formula & symmetry & case & method & result \\
\hline
Ca2GaIr2Si & P4mm, No. 99 & - & MACE-MPA-0 (machine-learned potential) & Voigt–Reuss–Hill shear modulus 39.32 GPa; Hill-averaged Young's modulus 100.3 GPa; elastic constant C11 152.1 GPa; elastic constant C12 57.03 GPa; elastic constant C13 45.80 GPa; elastic constant C33 92.11 GPa \\
BaMg2 & P6_3/mmc, No. 194 & neutral Mg-site vacancy (V_Mg) (12-fold site), supercell of 36 atoms & HSEsol & density of states within about 0.4 eV of the Fermi energy 0.695 states/eV per atom \\